{"formula": "Hf3TaCN3", "sg": "Pm-3m", "xc": "OFR2", "energy of formation [eV per atom]": -1.58}
{"formula": "NbTiHfSe₆", "sg": "R3", "xc": "vdW-DF-cx", "energy of formation [eV per atom]": -1.09}
{"formula": "Sn3Si4Ge7", "sg": "R3m", "xc": "DFT-LDA", "energy of formation [eV per atom]": 0.08}
{"formula": "ordered Cd₁.₅Zn₁.₅OTe₂", "sg": "Cm", "xc": "MACE-MPA-0 (machine-learned potential)", "energy of formation [eV per atom]": -0.57}
{"formula": "InClBr₂", "sg": "Cm", "xc": "r2SCAN+D3(BJ)", "energy of formation [eV per atom]": -1.30}
{"formula": "Al₃Ni₂Ru", "sg": "P3̄m1", "xc": "WC", "remark": "doubtful: it includes the strain energy of another functional's geometry", "energy of formation [eV per atom]": -0.67}
{"formula": "Tl₃SrBa₂S₃Cl₃", "sg": "Cm", "xc": "DFT-LDA", "energy of formation [eV per atom]": -1.81}
{"formula": "Mo₂WC₃", "sg": "Amm2", "xc": "GGA-PBEsol", "energy of formation [eV per atom]": -0.23}
{"formula": "CO₂", "sg": "Cc", "xc": "r²SCAN", "energy of formation [eV per atom]": -0.89}
{"formula": "Ni₃YSi₂", "sg": "Cmmm", "xc": "DFT-LDA", "remark": "doubtful: it includes the strain energy of another functional's geometry", "energy of formation [eV per atom]": -0.77}
{"formula": "Pb₂TiO₆", "sg": "P3̄1m", "xc": "r2SCAN+rVV10", "energy of formation [eV per atom]": -1.66}
{"formula": "ZrPd2", "sg": "Fddd", "xc": "DFT-LDA", "energy of formation [eV per atom]": -0.79}
{"formula": "Bi₂AlScO₆", "sg": "Cm", "xc": "rev-vdW-DF2", "remark": "doubtful: it includes the strain energy of another functional's geometry", "energy of formation [eV per atom]": -2.39}
{"formula": "Cu₂BaBP", "sg": "I4mm", "xc": "DFT-LDA", "energy of formation [eV per atom]": -0.13}
{"formula": "Cu₂AlIr", "sg": "P4mm", "xc": "GGA-PBEsol", "energy of formation [eV per atom]": -0.30}
{"formula": "AgNaTe", "sg": "Cmme", "xc": "PET-MAD-S 1.6+D3(BJ) (machine-learned potential)", "energy of formation [eV per atom]": -0.52}
{"formula": "Ta₃Ti₃C₄Si₂", "sg": "P3m1", "xc": "PET-OMAD-S (machine-learned potential)", "energy of formation [eV per atom]": -0.82}
{"formula": "Ti₂WTaS₈", "sg": "P3m1", "xc": "rVV10", "energy of formation [eV per atom]": -1.15}
{"formula": "Al₄CuSi", "sg": "R3̄m", "xc": "SCAN", "remark": "doubtful: it includes the strain energy of another functional's geometry", "energy of formation [eV per atom]": -0.06}
{"formula": "NbTi₅C₂N₄", "sg": "Amm2", "xc": "optB86b-vdW", "remark": "doubtful: it includes the strain energy of another functional's geometry", "energy of formation [eV per atom]": -1.07}
{"formula": "AlRhTa", "sg": "Imma", "xc": "GAM", "energy of formation [eV per atom]": -0.56}
{"formula": "ordered TiNb₀.₅Ta₁.₅N₃", "sg": "R3", "xc": "HSE", "remark": "doubtful: it includes the strain energy of another functional's geometry", "energy of formation [eV per atom]": -1.17}
{"formula": "In2Al2P3As", "sg": "P-4m2", "xc": "TPSS", "remark": "doubtful: it includes the strain energy of another functional's geometry", "energy of formation [eV per atom]": -0.39}
{"formula": "NiGeF₆", "sg": "R3̄", "xc": "r2SCAN-L", "remark": "doubtful: it includes the strain energy of another functional's geometry", "energy of formation [eV per atom]": -2.32}
{"formula": "Sb₄O₄TeS", "sg": "Cmmm", "xc": "r²SCAN", "energy of formation [eV per atom]": -0.80}
{"formula": "ordered Ga₀.₆Al₀.₄P₀.₆Sb₀.₄", "sg": "Imm2", "xc": "GGA-PBEsol", "energy of formation [eV per atom]": -0.30}
{"formula": "Na2TlBiI4Br2", "sg": "P1", "xc": "PBEsol+D3(BJ)", "energy of formation [eV per atom]": -1.28}
{"formula": "Cu₄ScMg", "sg": "F4̄3m", "xc": "GGA-PBEsol", "energy of formation [eV per atom]": -0.23}
{"formula": "Au₃Ta", "sg": "P6̄m2", "xc": "rMS-RPBEl", "remark": "doubtful: it includes the strain energy of another functional's geometry", "energy of formation [eV per atom]": -0.04}
{"formula": "RhNaSe₂", "sg": "P3̄m1", "xc": "HSE", "remark": "doubtful: it includes the strain energy of another functional's geometry", "energy of formation [eV per atom]": -0.92}
{"formula": "WPd₃Se₅", "sg": "R3", "xc": "GGA-PBEsol", "energy of formation [eV per atom]": -0.08}
{"formula": "ordered Zn₀.₂₅Cd₀.₅Hg₀.₂₅Se", "sg": "Cm", "xc": "HSE", "energy of formation [eV per atom]": -0.66}